Simulation summary

Compound & Space group & Method & ΔH$_{mix}$ relative to SrSnO$_{3}$ (Imma) and SrZrO$_{3}$ (Imma) [meV atom⁻¹] \\
\hline
monoclinic Sr$_{2}$ZrSnO$_{6}$ & #12 & PBEsol & -17.67 \\